## amorphous As19Se47Te34
r2SCAN+rVV10 results
remark: a learned potential made the glass; its conductivities tend to be high
Cahill minimum lattice thermal conductivity at 300 K: 0.24 W m⁻¹ K⁻¹
high-temperature minimum thermal conductivity (Cahill model): 0.24 W m⁻¹ K⁻¹
longitudinal sound velocity: 2.08 km s⁻¹
shear wave speed: 1.11 km s⁻¹

## amorphous Si0.64Ca0.36OxNy (N/(N+O) = 0.29)
r2SCAN+rVV10 results
remark: a learned potential made the glass
Cahill minimum lattice thermal conductivity at 300 K: 1.1 W m⁻¹ K⁻¹
high-temperature minimum thermal conductivity (Cahill model): 1.3 W m⁻¹ K⁻¹
longitudinal sound velocity: 6.48 km s⁻¹
shear wave speed: 3.56 km s⁻¹

## amorphous La0.43Al0.22Hf0.18Zr0.17OxNy (N/(N+O) = 0.46)
r2SCAN+rVV10 results
remark: a learned potential made the glass
Cahill minimum lattice thermal conductivity at 300 K: 0.83 W m⁻¹ K⁻¹
high-temperature minimum thermal conductivity (Cahill model): 0.91 W m⁻¹ K⁻¹
longitudinal sound velocity: 4.95 km s⁻¹
shear wave speed: 2.54 km s⁻¹